Simulation summary

Nb5Fe in #123 by BLYP (remark: doubtful) → magnetic moment 0.07 Bohr magnetons per atom